Calculated properties

Formula	Symmetry	System	Theory	Mean transverse strain [%]
Pb$_{2}$SnGe (lead tin germanide)	P$\bar{4}$m2	-2% uniaxial strain parallel to [110]	DFT (r2SCAN)	0.772
NbSi$_{4}$C$_{5}$	I$\bar{4}$m2	-0.5% uniaxial strain parallel to [001]	DFT (PBE)	0.153
CuMnSb	I-4m2	+3% uniaxial strain along [110]	DFT (PBEsol)	-1.184
silver antimony selenide	P4/mmm	+1.5% uniaxial strain parallel to [110]	DFT (r2SCAN)	-0.322
HfZrNbN$_{3}$ (hafnium zirconium niobium nitride)	P3m1	+1.5% uniaxial strain parallel to [0001]	DFT (PBEsol)	-0.460
Sc2InAlN4	R-3m	-2% uniaxial strain along [0001]	DFT (PBEsol)	0.406
Ca$_{3}$Hf$_{3}$Al$_{2}$C$_{2}$ (calcium hafnium aluminum carbide)	P$\bar{4}$m2	+1% uniaxial strain parallel to [110]	DFT (PBE)	-0.189
Hf$_{2}$NbO$_{6}$ (hafnium niobium oxide)	P$\bar{3}$m1	-3.6% uniaxial strain parallel to [0001]	DFT (PBE)	1.462